Compound  System  Functional  Remark  Result
gaseous AcOEt⁺  doublet, cation of: ethyl acetate  ωB97X-D3(BJ)  -  shortest carbon–hydrogen bond length 1.096 angstrom; length of the longest C–H bond 1.106 angstrom; shortest C–C bond 1.499 angstrom; maximum carbon-carbon bond distance 1.506 angstrom; shortest carbon–oxygen bond length 1.266 angstrom; length of the longest C–O bond 1.502 angstrom
gaseous MeOCH2CH2OMe⁺  doublet, cation of: 1,2-dimethoxyethane  ωB97X-D3(BJ)  -  shortest carbon–hydrogen bond length 1.096 angstrom; length of the longest C–H bond 1.106 angstrom; shortest carbon–oxygen bond length 1.336 angstrom; length of the longest C–O bond 1.443 angstrom; C–C bond length 1.706 angstrom
gaseous iPrOH⁺  doublet, cation of: isopropanol  ωB97X-D3(BJ)  -  shortest carbon–hydrogen bond length 1.086 angstrom; length of the longest C–H bond 1.097 angstrom; shortest C–C bond 1.497 angstrom; maximum carbon-carbon bond distance 1.781 angstrom; C-O bond distance 1.330 angstrom; O-H bond distance 0.975 angstrom
gaseous mmp⁻  singlet, anion of: 1-methoxy-2-methyl-2-propoxyl radical  ωB97X-D3(BJ)  -  shortest carbon–hydrogen bond length 1.103 angstrom; length of the longest C–H bond 1.112 angstrom; shortest carbon–oxygen bond length 1.357 angstrom; length of the longest C–O bond 1.428 angstrom; C–C bond length 1.560 angstrom
gaseous MeCH=NH⁺  doublet, cation of: ethanimine  ωB97X-D3(BJ)  -  shortest carbon–hydrogen bond length 1.087 angstrom; length of the longest C–H bond 1.107 angstrom; d(C–C) 1.495 angstrom; C-N bond distance 1.235 angstrom; N-H bond distance 1.018 angstrom
gaseous tBu-amd  name: the neutral radical of the N,N'-di-tert-butylacetamidinato ligand  ωB97X-D3(BJ)  -  shortest carbon–hydrogen bond length 1.097 angstrom; length of the longest C–H bond 1.102 angstrom; shortest C–C bond 1.521 angstrom; maximum carbon-carbon bond distance 1.539 angstrom; shortest carbon–nitrogen bond length 1.316 angstrom; length of the longest C–N bond 1.467 angstrom
gaseous NMe2⁻  singlet, anion of: dimethylaminyl radical  ωB97X-D3(BJ)  -  shortest carbon–hydrogen bond length 1.102 angstrom; length of the longest C–H bond 1.132 angstrom; C-N bond distance 1.415 angstrom
gaseous NMe2Pr⁺  doublet, cation of: N,N-dimethylpropylamine  ωB97X-D3(BJ)  -  shortest carbon–hydrogen bond length 1.097 angstrom; length of the longest C–H bond 1.106 angstrom; shortest C–C bond 1.526 angstrom; maximum carbon-carbon bond distance 1.544 angstrom; shortest carbon–nitrogen bond length 1.444 angstrom; length of the longest C–N bond 1.450 angstrom
gaseous MeCHO⁺  doublet, cation of: acetaldehyde  ωB97X-D3(BJ)  -  shortest carbon–hydrogen bond length 1.087 angstrom; length of the longest C–H bond 1.116 angstrom; d(C–C) 1.507 angstrom; C-O bond distance 1.198 angstrom
gaseous 1-C4H8  name: 1-butene  ωB97X-D3(BJ)  -  shortest carbon–hydrogen bond length 1.084 angstrom; length of the longest C–H bond 1.097 angstrom; shortest C–C bond 1.327 angstrom; maximum carbon-carbon bond distance 1.524 angstrom
gaseous nHexNH2  name: hexylamine  ωB97X-D3(BJ)  -  shortest carbon–hydrogen bond length 1.102 angstrom; length of the longest C–H bond 1.110 angstrom; C–C bond length 1.528 angstrom; C-N bond distance 1.464 angstrom; N-H bond distance 1.014 angstrom
gaseous HCOOMe⁺  doublet, cation of: methyl formate  ωB97X-D3(BJ)  -  shortest carbon–hydrogen bond length 1.085 angstrom; length of the longest C–H bond 1.104 angstrom; shortest carbon–oxygen bond length 1.253 angstrom; length of the longest C–O bond 1.495 angstrom
gaseous Hacac⁻  doublet, anion of: acetylacetone (enol)  ωB97X-D3(BJ)  more diffuse functions might bind the anion more; the ion is at best metastable  shortest carbon–hydrogen bond length 1.096 angstrom; length of the longest C–H bond 1.110 angstrom; shortest C–C bond 1.405 angstrom; maximum carbon-carbon bond distance 1.516 angstrom; shortest carbon–oxygen bond length 1.309 angstrom; length of the longest C–O bond 1.377 angstrom
gaseous OiPr  name: isopropoxyl radical  ωB97X-D3(BJ)  -  shortest carbon–hydrogen bond length 1.090 angstrom; length of the longest C–H bond 1.102 angstrom; shortest C–C bond 1.526 angstrom; maximum carbon-carbon bond distance 1.546 angstrom; C-O bond distance 1.374 angstrom
gaseous dmae⁻  singlet, anion of: 2-dimethylaminoethoxyl radical  ωB97X-D3(BJ)  -  shortest carbon–hydrogen bond length 1.104 angstrom; length of the longest C–H bond 1.140 angstrom; shortest carbon–nitrogen bond length 1.444 angstrom; length of the longest C–N bond 1.466 angstrom; C–C bond length 1.554 angstrom; C-O bond distance 1.346 angstrom
gaseous MeSH⁺  doublet, cation of: methanethiol  ωB97X-D3(BJ)  -  shortest carbon–hydrogen bond length 1.089 angstrom; length of the longest C–H bond 1.097 angstrom; carbon–sulfur distance 1.768 angstrom; S-H bond distance 1.353 angstrom